DFT results

Na2LiAu4 [R-3m] by r2SCAN meta-GGA → calculated bandgap energy 0.00 eV
Tb5BiTe5 [C2/m] by r2SCAN+rVV10 (remark: 4f levels left out) → calculated bandgap energy 0.00 eV